Computed values

Formula; Space group; System; Method; Remark; Q (V_W mechanism, equilibrium, W-rich, from the most stable site) [eV]; Equilibrium activation energy for diffusion by the W vacancy mechanism, relative to its most stable site (Si-rich limit) [eV]
tungsten disilicide; I4/mmm, no. 139; Y in solid solution, chemical potentials bounded by the elemental phases or spontaneous vacancy formation, competing compounds not considered; optB86b-vdW on r2SCAN geometries; "the same calculation in r2SCAN missed its lab check; may not be converged with the cell's size; this route is in doubt"; 8.44; 7.52